Simulation summary

Formula; Space group; System; Functional; Remark; Result
NbV2O6; P-3m1; same cell size and shape as NbZr2O6; DFT (PBE); -; spin polarisation near the Fermi level 100 %
cubic CaVO3; -; -; DFT (PBEsol); doubtful; "spin polarisation near the Fermi level 9.77 %; largest spin moment on one atom 0.170 μB"
RuCo2Ni; P4/mmm; -; DFT (PBE); doubtful; "spin polarisation near the Fermi level 4.85 %; largest spin moment on one atom 1.452 μB"
PrRh3C2; P6/mmm; -; DFT-LDA; -; "spin polarisation near the Fermi level 81.85 %; largest spin moment on one atom 2.010 μB"
NiSiBr6; P4/mmm; -; LDA+U; doubtful; "spin polarisation near the Fermi level 8.97 %; largest spin moment on one atom 1.653 μB"
VIr2NbO8; Pm; -; PBE+U; -; "spin polarisation near the Fermi level 2.79 %; largest spin moment on one atom 1.670 μB"
Ca2TiRuO6; P4/mmm; -; DFT (PBE); doubtful; "spin polarisation near the Fermi level 24.68 %; largest spin moment on one atom 0.376 μB"
CdCo2O3; I-4m2; -; DFT (PBE); not the ground state; "spin polarisation near the Fermi level -83.14 %; largest spin moment on one atom 2.526 μB"
Bi2RuFeO6; R3; -1.2% biaxial strain in the (0001) plane; DFT (PBE); "not the ground state; doubtful"; "spin polarisation near the Fermi level 38.56 %; energy relative to the unstrained cell 2.499 meV/atom"
CrNbS4; -; free-standing 2D crystal; DFT (PBE); doubtful; spin polarisation near the Fermi level -76.97 %
GdCr2Ge2; I4/mmm; -; DFT (PBEsol); doubtful; spin polarisation near the Fermi level 42.35 %
TaWCrN3; P3m1; -; DFT-LDA; doubtful: the result may owe much to the strain of another method's geometry; "spin polarisation near the Fermi level 68.43 %; largest spin moment on one atom 1.373 μB"
VMoS2Se2; P3m1; -; optB88-vdW; -; "spin polarisation near the Fermi level -36.99 %; largest spin moment on one atom 0.719 μB"
Sr2RuSnO6; P4/mmm; at 8 gigapascals; vdW-DF-cx; "not the ground state; doubtful"; "spin polarisation near the Fermi level 8.44 %; largest spin moment on one atom 0.229 μB"
VSnSe4; -; free-standing 2D crystal, uniaxial strain εyy = -2%, y in-plane and ⊥ shortest lattice vector; DFT (PBE); doubtful; "spin polarisation near the Fermi level 53.26 %; largest spin moment on one atom 0.861 μB"
Sr2MnNiO6; P4/mmm; -; revPBE; doubtful; spin polarisation near the Fermi level 50.65 %
Fe4SeTe3; P-6m2; -; DFT (PBEsol); -; "spin polarisation near the Fermi level -19.83 %; largest spin moment on one atom 1.734 μB"
Pd2Ni5; R-3m; moments aligned ferromagnetically; DFT (PBEsol); -; "spin polarisation near the Fermi level -63.21 %; largest spin moment on one atom 0.733 μB"
Sr2Co5Cd5; P-6m2; same cell size and shape as Sr2Pt5Cd5; DFT (PBE); -; "spin polarisation near the Fermi level -53.24 %; largest spin moment on one atom 1.802 μB"
ErZn5; P6/mmm; -; DFT (PBEsol); -; "spin polarisation near the Fermi level -88.46 %; largest spin moment on one atom 2.416 μB"
CoRuCu4; R-3m; -; DFT (PBEsol); -; "spin polarisation near the Fermi level -66.62 %; largest spin moment on one atom 1.416 μB"
Li4Fe3CoS8; R-3m; -; DFT (PBEsol); -; "spin polarisation near the Fermi level -78.63 %; largest spin moment on one atom 0.953 μB"
Sr2ZrRuO6; P4/mmm; -; AM05; not the ground state; spin polarisation near the Fermi level 12.21 %
PrCuO2; R-3m; uniaxial [1-100] strain of -2%; DFT (PBE); -; "spin polarisation near the Fermi level 100 %; largest spin moment on one atom 1.898 μB; uniaxial stress, positive in tension -2.004 GPa"
CoAu2In3; P3m1; -; r2SCAN meta-GGA; -; "spin polarisation near the Fermi level -7.87 %; largest spin moment on one atom 1.760 μB"
Cr2PAs; Pmn2_1; -; DFT (PBE); -; "spin polarisation near the Fermi level 29.50 %; largest spin moment on one atom 0.793 μB"
VMn2Al; Pm-3m; -; DFT-LDA; doubtful: the average over energy may be far from the value at the Fermi level itself, and can even change the other way; spin polarisation near the Fermi level -62.43 %
Ru3HgC; Pm-3m; -2% uniaxial strain along [110]; r2SCAN meta-GGA; doubtful; "spin polarisation near the Fermi level -10.87 %; largest spin moment on one atom 0.756 μB"
B2 HfCo; Pm-3m; -; r2SCAN meta-GGA; doubtful; spin polarisation near the Fermi level 63.62 %
Ba2BiVO6; P4/mmm; -; DFT (PBEsol); doubtful; "spin polarisation near the Fermi level 38.98 %; largest spin moment on one atom 0.406 μB"
Co4MgGe; P-6m2; at 5 gigapascals; DFT (PBE); -; "spin polarisation near the Fermi level -59.37 %; largest spin moment on one atom 1.260 μB"
Cu2CdSnO4; P-3m1; +1.5% (0001) biaxial strain, out-of-plane dimension fixed; DFT-LDA; -; "spin polarisation near the Fermi level -26.82 %; largest spin moment on one atom 0.152 μB"